BEEF-vdW gives a substitutional lead impurity at the aluminum site (Pb<sub>Al</sub>) in Nb<sub>2</sub>AlC MAX phase (P6<sub>3</sub>/mmc, hexagonal) (1 in 8) a N(E) within ~0.4 eV of E<sub>F</sub> of 0.388 states/eV per atom.
PBEsol gives a substitutional palladium impurity at the platinum site (Pd<sub>Pt</sub>) (10-fold site) in Fe2P-type Pt<sub>2</sub>Ge (16.7% Pd) (remark: doubtful) a N(E) within ~0.4 eV of E<sub>F</sub> of 0.266 states/eV per atom.
r2SCAN-L predicts that a neutral Sr vacancy in Sr2CaPd3Sb4 (P-4m2) (30-atom cell) has a N(E) within ~0.4 eV of E<sub>F</sub> of 0.442 states/eV per atom.
PBEsol gives Ti6IrGe2 (P-62m) a N(E) within ~0.4 eV of E<sub>F</sub> of 1.012 states/eV per atom.
r2SCAN predicts that a neutral missing ruthenium atom (V<sub>Ru</sub>) (11-fold site) in YRu<sub>6</sub>P<sub>4</sub> (P-6m2, hexagonal) (33-atom cell) has a N(E) within ~0.4 eV of E<sub>F</sub> of 0.481 states/eV per atom.
MVS gives Zr2VCo3 (R-3m) a N(E) within ~0.4 eV of E<sub>F</sub> of 0.989 states/eV per atom.
r2SCAN-L predicts that a substitutional indium impurity at the aluminum site (In<sub>Al</sub>) in Y<sub>2</sub>Cu<sub>4</sub>AlGe<sub>3</sub> (P-4m2, tetragonal) (1 in 4) has a N(E) within ~0.4 eV of E<sub>F</sub> of 0.327 states/eV per atom.
PBEsol gives Ti5In2As (Fmmm) a N(E) within ~0.4 eV of E<sub>F</sub> of 0.823 states/eV per atom.
r2SCAN+SOC gives Y substituting for V in B2 VRu (Pm-3m) (1 in 16) (remark: doubtful) a N(E) within ~0.4 eV of E<sub>F</sub> of 1.356 states/eV per atom.
PBEsol predicts that Nb substituting for Ti in HfTiSe3Te (P21/m) (1 in 4) has a N(E) within ~0.4 eV of E<sub>F</sub> of 0.430 states/eV per atom.
PBEsol gives Y<sub>6</sub>CoSn<sub>2</sub> (P31m, trigonal) a N(E) within ~0.4 eV of E<sub>F</sub> of 1.253 states/eV per atom.
HSE06 predicts that a substitutional chromium impurity at the silicon site (Cr<sub>Si</sub>) in Ni<sub>3</sub>Si (Pm-3m, cubic) (1 in 8) has a N(E) within ~0.4 eV of E<sub>F</sub> of 0.250 states/eV per atom, an electron spin polarization in an energy window around E<sub>F</sub> of 52.67 %, a total magnetization of the cell of 10.22 μ_B and a maximum spin magnetic moment on a single atom of 3.111 μ_B.
LDA gives a substitutional lithium impurity at the magnesium site (Li<sub>Mg</sub>) (9-fold site) in Mg<sub>4</sub>La<sub>3</sub>Sc (P4/mmm, tetragonal) (25% Li) a N(E) within ~0.4 eV of E<sub>F</sub> of 1.152 states/eV per atom.
PBEsol gives HgCrF<sub>6</sub> (R-3, rhombohedral) a N(E) within ~0.4 eV of E<sub>F</sub> of 0.486 states/eV per atom, an electron spin polarization in an energy window around E<sub>F</sub> of 100 % and a maximum spin magnetic moment on a single atom of 1.689 μ_B.
PBEsol gives a substitutional magnesium impurity at the indium site (Mg<sub>In</sub>) (6-fold site) in Ni<sub>2</sub>AgIn (P-3m1, trigonal) (1 in 9) a N(E) within ~0.4 eV of E<sub>F</sub> of 0.865 states/eV per atom.
r2SCAN predicts that a neutral carbon interstitial (C<sub>i</sub>) in GeSi<sub>7</sub>C<sub>7</sub>Sn (Pmm2, orthorhombic) (32-atom cell) has a N(E) within ~0.4 eV of E<sub>F</sub> of 0.194 states/eV per atom.
PBEsol gives a neutral N interstitial in ZrAsS (C2/m) (30-atom cell) a N(E) within ~0.4 eV of E<sub>F</sub> of 0.160 states/eV per atom.
r2SCAN predicts that Y<sub>8</sub>CTe<sub>3</sub>S<sub>3</sub> (R-3m, rhombohedral) has a N(E) within ~0.4 eV of E<sub>F</sub> of 0.421 states/eV per atom.
r2SCAN predicts that a neutral S vacancy (site 1 of 3) in Ba2VS4 (P21/m) (28-atom cell) has a N(E) within ~0.4 eV of E<sub>F</sub> of 0.274 states/eV per atom, an electron spin polarization in an energy window around E<sub>F</sub> of 99.85 %, a total magnetization of the cell of 6 μ_B and a maximum spin magnetic moment on a single atom of 1.683 μ_B.
LDA gives Ba<sub>2</sub>MgAg<sub>7</sub> (P-4m2, tetragonal) a N(E) within ~0.4 eV of E<sub>F</sub> of 0.384 states/eV per atom.
PBEsol predicts that CaTiSb<sub>2</sub> (R-3m, rhombohedral) has a N(E) within ~0.4 eV of E<sub>F</sub> of 0.474 states/eV per atom.
PBEsol predicts that Hf substituting for In in PtIn2 (Fm-3m) (1 in 16) has a N(E) within ~0.4 eV of E<sub>F</sub> of 0.453 states/eV per atom.
HSE06 gives a neutral Se vacancy (site 1 of 3) in a sheet of PtTa2Se6 (27-atom cell) a N(E) within ~0.4 eV of E<sub>F</sub> of 0.115 states/eV per atom.
MS-PBEl gives a neutral iridium-on-hafnium antisite (Ir<sub>Hf</sub>) in HfIr<sub>2</sub>In (I4/mmm, tetragonal) (32-atom cell) a N(E) within ~0.4 eV of E<sub>F</sub> of 0.288 states/eV per atom.
rev-vdW-DF2 gives Hf substituting for Nb in TiNbAl2 (P4/mmm) (1 in 8) a N(E) within ~0.4 eV of E<sub>F</sub> of 0.653 states/eV per atom.
rev-vdW-DF2 predicts that LuB<sub>12</sub> (Fm-3m, cubic) has a N(E) within ~0.4 eV of E<sub>F</sub> of 0.075 states/eV per atom.
mBEEF predicts that Ga substituting for Ge in BaSrPtGe (R3m) (1 in 7) has a N(E) within ~0.4 eV of E<sub>F</sub> of 0.732 states/eV per atom.
PBEsol predicts that a neutral missing platinum atom (V<sub>Pt</sub>) (site 2 of 4) in Sc<sub>2</sub>Pt<sub>9</sub>Zn (P4/mmm, tetragonal) (24-atom cell) has a N(E) within ~0.4 eV of E<sub>F</sub> of 0.647 states/eV per atom.
PBEsol gives a neutral missing magnesium atom (V<sub>Mg</sub>) in MgScRh<sub>4</sub> (F-43m, cubic) (24-atom cell) a N(E) within ~0.4 eV of E<sub>F</sub> of 0.946 states/eV per atom.
PBEsol gives a neutral Sb vacancy in GeSb2Te4 (R-3m) (28-atom cell) a N(E) within ~0.4 eV of E<sub>F</sub> of 0.508 states/eV per atom.
vdW-DF2 predicts that a neutral phosphorus-on-arsenic antisite (P<sub>As</sub>) (site 3 of 3) in TaNb<sub>5</sub>As<sub>3</sub>P<sub>3</sub> (Imm2, orthorhombic) (48-atom cell) has a N(E) within ~0.4 eV of E<sub>F</sub> of 0.290 states/eV per atom.
HSE06 gives Al substituting for Sn (6-fold site) in CuMn2Sn2 (Pmma) (25% Al) a N(E) within ~0.4 eV of E<sub>F</sub> of 0.344 states/eV per atom, an electron spin polarization in an energy window around E<sub>F</sub> of -18.13 %, a total magnetization of the cell of 15.3 μ_B and a maximum spin magnetic moment on a single atom of 4.181 μ_B.